Simulation summary

- Mg2SeTe (P4/mmm, no. 123): r2SCAN meta-GGA hole effective mass (harmonic mean over directions) 0.379 mₑ, energy difference ΔE with respect to the P3m1 phase 76.22 meV atom⁻¹
- AlGa3SiO8 (Cm): MACE-MPA-0 (machine-learned potential) Hill-averaged shear modulus G_H 88.08 GPa, E_Hill 224.7 GPa, maximum zone-centre phonon frequency ω_max of the modelled cell 821.8 cm^-1, ΔH_mix relative to Al4SiO8 (C2/m) and Ga4SiO8 (C2/m) -1.290 meV atom⁻¹, polycrystalline Poisson's ratio ν (Hill average) 0.275, polycrystalline longitudinal elastic wave velocity v_l 7.724 km s⁻¹
- CsI4Li2Rb (Imm2, no. 44), biaxially strained by -1% in the (100) plane: rSCAN calculated bandgap 4.24 eV
- Ti2IrAl5 (C222): TM E_f -0.48 eV/atom